Crystal & Space group & Functional & Remark & E − E(P3121) [meV atom⁻¹] \\
\hline
trigonal Se & P3221 & MACE-MPA-0 (machine-learned potential) & doubtful: it includes the strain energy of another functional's geometry & -0.15 \\
tellurium & Pm$\bar{3}$m, no. 221 & SCAN & doubtful: it includes the strain energy of another functional's geometry & 25.00 \\